Calculated properties

r²SCAN gives a neutral O monovacancy (site 3 of 4) in monoclinic Mg1 Nb2 O8 Zr1 (space group #3) (48-atom cell, from the pure elements) a ΔE$_f$ of 6.8 eV.

r²SCAN predicts that a neutral H interstitial in orthorhombic Au2 Mg3 Zn2 (space group #65) (28-atom cell, from the pure elements) has a ΔE$_f$ of 0.6 eV.

BEEF-vdW gives a neutral Cu monovacancy (site 5 of 7) in orthorhombic Cu14 Sn1 Zn1 (space group #38) (48-atom cell, from the pure elements) (remark: doubtful: it includes the strain energy of another functional's geometry) a ΔE$_f$ of 0.9 eV.

vdW-DF3-opt2 gives neutral interstitial Pd in orthorhombic Ba5 Bi1 Pd2 (space group #69) (32-atom cell, from the pure elements) (remark: doubtful: it includes the strain energy of another functional's geometry) a ΔE$_f$ of 0.0 eV.